Simulation summary

Task: estimate the DFT (r2SCAN) result for MgRh2Ga (space group P4/mmm).
Answer: rigidity modulus 91.4 GPa, Young's modulus 233 GPa, Poisson's ratio σ 0.28, mass density 8.97 g/cm³, bulk modulus under hydrostatic loading 173 GPa and universal anisotropy 0.04